Simulation summary

Pnma Ir2Si(100) on F-43m SiGe(110) was studied in r²SCAN+rVV10, where its smallest cross-interface atomic separation equals 2.29 Å and its interface dipole (ID) equals -0.09 eV. Fd-3m C(110) on Aea2 Si2CN4(100) was studied in r²SCAN+rVV10, where its smallest cross-interface atomic separation equals 1.38 Å. Within r²SCAN+rVV10, Fm-3m CoSi2(111) on I4/m Ga2Te5(101) is found to have a smallest cross-interface atomic separation of 2.37 Å and an interface dipole (ID) of 0.75 eV. face-centered cubic Pt (111) on an α-GaF3 (0001) substrate was studied in r²SCAN+rVV10, where its smallest cross-interface atomic separation equals 2.16 Å and its interface dipole (ID) equals -1.77 eV.